Simulation summary

Crystal & Symmetry & Method & Remark & Formation energy from the elements [eV/atom] \\
\hline
orthorhombic ordered LaAl1.5Ga0.5 & Pmm2, No. 25 & GGA-PBEsol & - & -0.51 \\
rhombohedral Cu3PtTa2 & R-3m, No. 166 & r2SCAN+SOC & - & -0.09 \\
trigonal AlRbGeBr6 & P312, No. 149 & r²SCAN & - & -1.30 \\
tetragonal Cu4Ag2Ca & I4/mmm, No. 139 & HSE & doubtful: it includes the strain energy of another functional's geometry & -0.01 \\
monoclinic Mn2Pd2Sr2Si3Ge & C2, No. 5 & r²SCAN & doubtful & -0.62 \\
monoclinic Zn2Be2Te3Se & Pm, No. 6 & GGA-PBEsol & - & -0.42 \\
SbTeO & I4/mmm & GGA-PBEsol & - & -0.59 \\
CaBi2HfO6 & R3 & BEEF-vdW & - & -2.35 \\
hexagonal Mo6GeSi2 & P-62m, No. 189 & TM & - & -0.25 \\
monoclinic Cd2MgSeTe2 & Cm, No. 8 & r2SCAN+rVV10 & doubtful: it includes the strain energy of another functional's geometry & -0.76 \\
orthorhombic In3TlLa6 & Pmm2, No. 25 & PET-OMAD-S (machine-learned potential) & - & -0.48 \\
AlLaPt & P4/nmm & rVV10 & - & -1.00 \\
tetragonal CdZnRuTi3 & I4/mmm, No. 139 & MACE-MPA-0 (machine-learned potential) & - & -0.24 \\
beta-AuTi3 & - & GGA-PBEsol & - & -0.42 \\
monoclinic Mg2SnTl2Te4 & C2/m, No. 12 & MS1 & - & -0.51 \\
Sr5S4Se & C2/m & PET-OMat-S (machine-learned potential) & - & -2.13 \\
tetragonal Zn2SbBr & I-42d, No. 122 & GGA-PBEsol & - & -0.28 \\
cubic GaPtV & F-43m, No. 216 & vdW-DF3-opt1 & - & -0.42 \\
B5P2AsBi2 & C2 & optB86b-vdW & doubtful: it includes the strain energy of another functional's geometry & 0.23 \\
Ni3AuIn4 & Im-3m & r²SCAN & - & -0.04 \\
Ba4PBiO & I4mm & HSE & - & -1.59 \\
Pb2ZnO2Cl2 & C2/m & LDA & - & -1.42 \\
monoclinic AlGa2ScO6 & C2/m, No. 12 & revTPSS & doubtful: it includes the strain energy of another functional's geometry & -2.45 \\
cubic CoFeMnSi & F-43m, No. 216 & GGA-PBEsol & - & -0.44 \\
monoclinic ordered InAs0.5P0.5 & Cm, No. 8 & PET-OMat-S (machine-learned potential) & - & -0.22 \\
tetragonal Mo5VGe2 & P-4m2, No. 115 & MACE-MPA-0 (machine-learned potential) & - & -0.20 \\
monoclinic In2CdS2Se2 & C2, No. 5 & GGA-PBEsol & - & -0.57 \\
tetragonal OsSc2In3 & P4/mmm, No. 123 & SevenNet-0 (machine-learned potential) & - & -0.35 \\
tetragonal Pb2HgMgP4 & I-4, No. 82 & rSCAN & doubtful: it includes the strain energy of another functional's geometry & -0.02 \\
cubic LaAgMgCa & F-43m, No. 216 & r²SCAN & - & -0.16 \\
trigonal W2TiCN2 & P3m1, No. 156 & PET-OMat-S (machine-learned potential) & - & -0.61 \\
tetragonal InRb2H5 & I4mm, No. 107 & WC & - & -0.15 \\